Computed values

GeNi₂Zn₃ (space group Fd-3m), (110) face, a half-occupied layer of NiZn₂ termination above Ge and, on the other side, a half-occupied layer of NiZn₂ termination above Ni₂Zn₂Ge by r²SCAN => averaged surface energy E_surf 1.51 J/m2, average tensile surface stress (τ11 + τ22)/2 1.7 N/m
4H-CSi, S_C–Vac_C center by HSE (remark: S_C–v_C(+4) may not be converged) => binding energy Eb for EF at the VBM (positive if bound) -1.34 eV
(V₀.₂₅Ti₀.₇₅)₂O₃ (space group C2/c), configurationally random alloy by r²SCAN+U (remark: The cell didn't keep the structure that is given, since the atoms of one kind of site moved 0.10 Å together, so its values are those of a distorted form) => average V–O bond length 2.11 Å, average Ti–O bond length 2.05 Å
MgCN2 (space group R-3m), Zn on Mg's site by r²SCAN with HSE06 band edges => zero-phonon transition energy for hole capture by the q = -1 defect 4.72 eV, reorganisation energy λ for hole capture by a centre of charge -1 0.64 eV, mean energy of the phonons coupled to hole capture by a centre of charge -1 76 meV, lower limit of the Huang-Rhys parameter for hole capture at q = -1 8.3, classical activation energy for non-radiative capture of a hole by the defect with charge -1 6.56 eV, PL band maximum ħω_max for radiative capture of a VBM hole in charge state -1 4.08 eV